First-principles data

With r2SCAN+U, we obtain for the (001) face of Y16Mo15O48Se [P-1] a specific surface energy of 1.50 J m⁻².
Calculations on the (112) face of Ti13O22 [Cmce] with r2SCAN yield a specific surface energy of 1.03 J m⁻².
With r2SCAN, we obtain for the (10-14) face of Sc2CdO [R-3m] a specific surface energy of 1.04 J m⁻².
Calculations on the (001) surface of MgCu6Al6 [Immm] with r2SCAN yield a specific surface energy of 1.25 J m⁻².
Calculations on the (31-1) face of alpha-NaVO3 [C2/c] with r2SCAN+rVV10 yield a specific surface energy of 0.60 J m⁻².
Calculations on the (001) face of ZrNbGe [Pnma] with r2SCAN yield a specific surface energy of 2.23 J m⁻².
Calculations on the (101) face of Hg3Cd8RuTe12 [P1] with r2SCAN+rVV10 yield a specific surface energy of 0.43 J m⁻².
With r2SCAN+rVV10, we obtain for the (100) face of K2Sb4S7 [C2/c] a specific surface energy of 0.33 J m⁻².
Calculations on the (103) face of MgNi2O3 [Immm] with r2SCAN+U yield a specific surface energy of 1.12 J m⁻².
Calculations on the (021) face of Na2ZrS3 [C2/m] with r2SCAN yield a specific surface energy of 0.51 J m⁻².
Calculations on the (100) face of BiCuOTe [P4/nmm] with r2SCAN yield a specific surface energy of 0.36 J m⁻².
Calculations on the (11-2) face of La6Au2N [P2_1/c] with r2SCAN yield a specific surface energy of 0.77 J m⁻².